Calculated properties

Y5HfP6 in C2/m, (010) surface, t_film = 17.6 Å by r2SCAN+SOC -> WF 3.2 eV
ThSi2-type YSi2 in I41/amd, (110) surface, 8.3 Å film by rev-vdW-DF2 -> WF 4.1 eV [experimental value: YSi2 (phase not stated): work function = 3 eV]
Sc4GeS3, (100)-oriented film, about 8 Å thick, with indium in place of the outermost scandium by HSE -> WF 3.7 eV
gallium monoselenide, bismuth atom occupying a selenium lattice site in a sheet, 1 of 18 replaced by SCAN (remark: doubtful) -> WF 5.7 eV
MgLa2 in P4/mmm, (110) surface, t_film = 7.9 Å by SG4 -> WF 3.0 eV
Zr8Au in I4/mmm, (100) surface, t_film = 14.3 Å by r²SCAN -> WF 3.4 eV
ScZrN2 in R-3m, (11-20) surface, 4.8 Å film by GGA-PBEsol -> WF 2.6 eV
MoAl2 in Cmcm, (001) surface, t_film = 5.5 Å by HSE -> WF 4.3 eV
Y3Co in Pnma, (100) surface, 6.9 Å film by HSE -> WF 2.5 eV
LiPrGe in P-62m, (10-10) surface, t_film = 6.2 Å by r²SCAN (remark: doubtful: the cell isn't fully relaxed) -> WF 2.7 eV
MnCu2Al Heusler alloy, (110) surface, t_film = 4.1 Å by r²SCAN -> WF 4.4 eV
CsUAgSe3 in Cmcm, (110) surface, 12.1 Å film by LDA -> WF 4.0 eV
MnCuGa, (11-20)-oriented film, about 8 Å thick, with silver in place of the outermost copper by r²SCAN -> WF 4.7 eV
CaYIr in F-43m, (110) surface, t_film = 11.9 Å by N12-SX -> WF 2.9 eV
SrMg2AuGa in I4mm, (100) surface, 6.6 Å film by TM -> WF 3.3 eV
PdAu2Sn4 in C2/m, (010) surface, t_film = 10.4 Å by GGA-PBEsol -> WF 4.5 eV